{"compound": "Na₂AgPO₄", "space_group": "I-42m", "method": "DFT-r2SCAN", "unit-cell parameter a [Å]": 4.872, "c lattice constant [Å]": 9.170, "ρ_calc [g/cc]": 3.797, "⟨d_NN⟩ [Å]": 1.829}
{"compound": "Tl₂PdCl₃Br", "space_group": "Amm2", "method": "DFT-HSE06", "unit-cell parameter a [Å]": 4.333, "b [Å]": 10.55, "c lattice constant [Å]": 10.21, "ρ_calc [g/cc]": 4.996, "⟨d_NN⟩ [Å]": 2.628, "mean bond length at the Tl site for 8-fold coordination [Å]": 3.391}